[HISS] O vacancy with added 2 H near the interface of SiO2 on Si(001) (model 2), depth in a-SiO2 = 5.2 Å, relative to interface 1 (remark: one site in one model; shallow levels aren't counted): defect charge stable across the Si bandgap = 0.00 e
[DFT-HSE06] O vacancy with added 2 H near the interface of HfO2/SiO2 on Si(001) (model 2), interface 1 (SiO2 on the upper Si(001) face), 0.0 Å into the Si (remark: one site in one model; shallow levels aren't counted): defect charge stable across the Si bandgap = 0.00 e